r²SCAN+rVV10 run on a free-standing (100) film of 2 cation layers cut from θ (C2/m) Al2O3, indexed on a 11.8 × 2.9 × 5.6 Å cell, bare (remark: not checked against measurements; the k-mesh can miss a band edge) finished: ionisation energy (mean of both faces) = 7.37 eV, χ (mean of both faces) = 2.17 eV, calculated bandgap (counting any surface states) = 5.19 eV
scalar-relativistic r²SCAN run on isolated neutral H–C atom pair, lowest potential curve found, separated-atom asymptote set to zero (remark: not checked against measurements) finished: energy relative to the separated atoms at R = 0.25 Å = 128.6 eV, energy relative to the separated atoms at R = 0.3 Å = 89.52 eV, energy relative to the separated atoms at R = 0.35 Å = 63.01 eV, energy relative to the separated atoms at R = 0.4 Å = 44.41 eV, energy relative to the separated atoms at R = 0.45 Å = 31.12 eV, energy relative to the separated atoms at R = 0.5 Å = 21.49 eV
HSE06 ΔSCF on r²SCAN geometries run on 4H-silicon carbide [No. 186], (F_i–F_i) defect complex, 4H polytype, charge 0, atom: F with 3 Si at 1.84 to 2.06 Å, 1 F at 2.13 Å and 5 C at 2.31 to 2.34 Å, part of the defect (remark: such values missed their lab check, which had only other elements) finished: F 1s core-level binding energy shift relative to substitutional F on the C site in charge state +1 = -2.11 eV
transition-state theory on HSE06-D3(BJ)//r²SCAN+rVV10 run on methyl-functionalized amorphous SiO2 (model of SiOCH) with 2.8 Si-CH3/nm² and 1.4 OH/nm², reaction O-H* + B2H6 → O-BH2* + BH3* + H2 (with further changes of bonds), 1.45 nm² periodic slab, gas held at 10 Pa (remark: not checked against measurements; one patch of a glass that a learned potential made; other bonds change too; the slab may have a lower form) finished: Arrhenius-form activation energy for release of the gaseous product from the surface at 250 °C = 0.26 eV, log10(k_des/s⁻¹) of the gaseous product at 250 °C = 10.3
transition-state theory on r²SCAN+rVV10 run on vitreous GeO2, reaction Ge-O + H2 → Ge-H + H-O of one molecule with one Ge-O bond, at one Ge–O–Ge bridge of 114° chosen for a low-energy transition state and product, scissile bond 1.77 Å, 4 O around the attacked Ge, 2 Ge around the leaving O (remark: not checked against measurements; a learned potential made the glass; may be several orders of magnitude too high; reducing the cations instead may be far more favourable; no tunnelling or back reaction) finished: decadic logarithm of the rate coefficient in s⁻¹ for a molecule in the site neighbouring the bond at 25 °C = -6.6, log10 per-bond rate (s⁻¹, equilibrated with 1 bar of gas, 25 °C) = -16.7
DFT (r2SCAN) run on amorphous-phase InGaZnO4, O atom (bonded to 1 In and 2 Ga; 2.70 Å from the defect) at an O vacancy holding two H (charge 0; as two H on metals; the missing O was bonded to 1 In, 1 Ga and 1 Zn; nearest metals Ga at 1.9 Å, Zn at 2.3 Å, In at 2.5 Å, Ga at 2.8 Å and Ga at 3.1 Å) (remark: not checked against measurements; a learned potential made the glass; includes a lasting rearrangement of the glass; with the core hole its sign may differ) finished: O 1s XPS binding energy shift (initial-state approximation) referenced to the mean of all O sites in the defect-free film = 0.01 eV, initial-state ΔBE(O 1s) vs. the same atom without the defect = 0.21 eV
r²SCAN+rVV10 run on mono-H-terminated Si(111), one H per top-layer Si, etch step (*Si)SiF3 + HCl(g) → *SiH + SiClF3(g) (HCl breaking the last Si-Si back bond; once the site has reacted with 2 HF), 1.15 nm² surface cell (remark: not checked against measurements; a better way to the gas may need less; other bonds change too; the product probably lies well above its usual form) finished: energy change on desorption of the gaseous product = 0.25 eV
r²SCAN+rVV10 run on SnF4(001) facet, reaction Sn* + 4 F* + 3 Hhfac(g) → Sn vacancy + SnF(hfac)3(g) + 3 HF(g) at a top Sn atom (originally bonded to 6 F), 1.65 nm² surface cell (remark: this method missed its lab check on which materials etch) finished: overall energy of reaction per atom etched = 4.02 eV